First-principles data

* non-crystalline InGaZnO4 formed by cooling at 270 kelvin per picosecond, In atom (neighbours O at 2.07, 2.07, 2.18, 2.21, 2.43 and 2.43 Å; nearest metal Zn at 2.93 Å; 7.57 Å from the defect) at an O vacancy holding one H (charge 0; as H on metal; the missing O was bonded to 2 In and 2 Zn; nearest metals Zn at 1.7 Å, Zn at 1.7 Å, In at 2.7 Å, Ga at 3.0 Å and In at 3.2 Å): r2SCAN (remark: not checked against measurements; a learned potential made the glass; the structure isn't a minimum in HSE06; it may ionize in a larger cell; this method's Ga and In couplings were 30 to 70% too small in two measured radicals; the isotropic part lacks core polarization; this form is never the stable one in HSE06) a_iso(¹¹⁵In) 47.7 MHz, ¹¹⁵In A-tensor principal value (smallest by absolute value) 47.0 MHz, ¹¹⁵In HFCC (intermediate-magnitude principal component) 47.3 MHz, principal value of A(¹¹⁵In) with the largest magnitude 48.8 MHz